crystal	symmetry	case	measured	theory	calculated energy band gap [eV]
Cd2CuO3	Immm	+1% biaxial strain in the (100) plane	-	PBEsol	0.0
SnF4	I4/mmm	-0.8% biaxial strain in the (001) plane	-	rev-vdW-DF2	3.1
Cd4S2SeTe	Pm	at 2 GPa	-	PBE+D3(BJ)	0.3
ordered Ba0.5Sr0.5FCl	Imma	-1% uniaxial strain along [010]	-	HSE06@PBE	7.1
α-Ga2O3	-	-	band gap = 5.1 eV (α, corundum)	HSE06@PBE	4.0
ordered NiGe0.5Si0.5	Pmn2_1	-1% uniaxial strain along [100]	-	PBE	0.0
marcasite FeS2	Pnnm	+1.6% uniaxial strain along [001], other dimensions held	-	PBE	1.0
Zn3S2Se	P3m1	-	-	PBEsol	1.5